First-principles data

- Ag1 Pd4 Pt4 Zn1 [C2/m, #12]: DFT (r2SCAN) average distance from Zn to its 12 nearest neighbors 2.768 Å, average distance from Ag to its 12 nearest neighbors 2.776 Å
- Au6 Cu2 Zn1 [P-1, #2]: DFT (PBEsol) average distance from Zn to its 12 nearest neighbors 2.743 Å